{"compound": "Ag9Ga2Sn", "space_group": "P4/mmm", "system": "Cd-on-Ag substitution (CdAg) (site 2 of 4), 1/18 substitution", "method": "PET-OMAD-S (machine-learned potential)", "remark": "doubtful: it relaxed to a cell whose proportions differ from the given one's by over 8%", "ΔE_sub [eV]": 0.01}
{"compound": "In2AlP3", "space_group": "Pm", "system": "Si-on-Al substitution (SiAl) (site 2 of 2), 1/4 substitution", "method": "DFT (PBEsol)", "ΔE_sub [eV]": 1.63}
{"compound": "NaCl-type ThC", "system": "P-on-C substitution (PC), 1/16 substitution", "method": "r2SCAN+D3(BJ)", "ΔE_sub [eV]": -2.06}
{"compound": "tellurantimony (Sb2Te3)", "system": "Lu substituting for Sb, 1 in 14", "method": "PET-OMat-S+D3(BJ) (machine-learned potential)", "ΔE_sub [eV]": -2.91}
{"compound": "chalcopyrite CuBS2", "system": "Sb-on-B substitution (SbB), 1/8 substitution", "method": "r2SCAN+rVV10", "ΔE_sub [eV]": 3.43}
{"compound": "Ti4Ga2AlGe5", "space_group": "C2", "system": "Hf-on-Ti substitution (HfTi) (12-fold site), 1/16 substitution", "method": "r2SCAN+SOC", "remark": "doubtful: it includes the strain energy of another functional's geometry", "ΔE_sub [eV]": -0.24}
{"compound": "MgScIrNi", "space_group": "F-43m", "system": "Fe-on-Ir substitution (FeIr), 1/8 substitution", "method": "HSE06 hybrid DFT", "remark": "doubtful: it includes the strain energy of another functional's geometry", "ΔE_sub [eV]": 3.39}
{"compound": "Ca2CuO3", "space_group": "Immm", "system": "In-on-Cu substitution (InCu), 1/5 substitution", "method": "HSE06 hybrid DFT", "ΔE_sub [eV]": 0.32}
{"compound": "Sc4AuZnGa2", "space_group": "R-3m", "system": "Cd-on-Zn substitution (CdZn), 1/4 substitution", "method": "HSE06 hybrid DFT", "ΔE_sub [eV]": 0.27}
{"compound": "La2Cu4Ga3Sn", "space_group": "C222", "system": "Si-on-Ga substitution (SiGa) (5-fold site), 1/9 substitution", "method": "HSE06 hybrid DFT", "ΔE_sub [eV]": -0.49}
{"compound": "φ-AgIn2", "space_group": "I4/mcm", "system": "Cd substituting for Ag, 1 in 8", "method": "MACE-MPA-0 (machine-learned potential)", "ΔE_sub [eV]": 0.24}
{"compound": "La2PtNi3As4", "space_group": "C222", "system": "Co-on-Ni substitution (CoNi) (5-fold site), 1/9 substitution", "method": "r2SCAN meta-GGA", "ΔE_sub [eV]": 0.32}
{"compound": "La6Sn2NO", "space_group": "Fm-3m", "system": "Ga-on-Sn substitution (GaSn), 1/8 substitution", "method": "vdW-DF3-opt2", "remark": "doubtful: it includes the strain energy of another functional's geometry", "ΔE_sub [eV]": 0.89}
{"compound": "YGa2Sb", "space_group": "P4/mmm", "system": "Bi substituting for Sb, 1 in 8", "method": "DFT (PBEsol)", "ΔE_sub [eV]": 0.36}
{"compound": "Ag3Cu2", "space_group": "P4/mmm", "system": "Pd substituting for Ag (next to 12 Ag), 1 in 24", "method": "r2SCAN meta-GGA", "ΔE_sub [eV]": -0.32}
{"compound": "Cu3AsS4", "space_group": "Pmn2_1", "system": "Co-on-As substitution (CoAs), 1/4 substitution", "method": "DFT-LDA", "remark": "doubtful: it includes the strain energy of another functional's geometry", "ΔE_sub [eV]": -0.42}
{"compound": "Pd2AgSe4", "space_group": "I4_1/amd", "system": "Cu-on-Ag substitution (CuAg), 1/4 substitution", "method": "DFT (PBEsol)", "ΔE_sub [eV]": -0.12}
{"compound": "CdI2-type PdTe2", "system": "N-on-Te substitution (NTe), 1/18 substitution", "method": "SOGGA", "remark": "doubtful: it includes the strain energy of another functional's geometry", "ΔE_sub [eV]": 3.94}
{"compound": "M'-LuTaO4", "space_group": "P2/c", "system": "Sr-on-Lu substitution (SrLu), 1/4 substitution", "method": "r2SCAN meta-GGA", "ΔE_sub [eV]": 4.67}
{"compound": "Ta2Nb2W7Mo", "space_group": "P3m1", "system": "Zr-on-Nb substitution (ZrNb) (14-fold site), 1/6 substitution", "method": "HSE06 hybrid DFT", "ΔE_sub [eV]": 0.93}
{"compound": "TaPd", "space_group": "P4/nmm", "system": "Mg-on-Pd substitution (MgPd), 1/16 substitution", "method": "r2SCAN meta-GGA", "ΔE_sub [eV]": 1.50}
{"compound": "cubic CaSiO3 perovskite", "space_group": "Pm-3m", "system": "Co substituting for Ca, 1 in 7", "method": "vdW-DF-cx", "remark": "doubtful: it includes the strain energy of another functional's geometry", "ΔE_sub [eV]": 7.93}
{"compound": "In4GaAlAs6", "space_group": "C222", "system": "Pb-on-In substitution (PbIn) (site 1 of 2), 1/8 substitution", "method": "DFT-LDA", "remark": "doubtful: it includes the strain energy of another functional's geometry", "ΔE_sub [eV]": 1.22}
{"compound": "tetradymite-type Sb2SeTe2", "system": "Ca-on-Sb substitution (CaSb), 1/14 substitution", "method": "mBEEF", "remark": "doubtful: it includes the strain energy of another functional's geometry", "ΔE_sub [eV]": -3.14}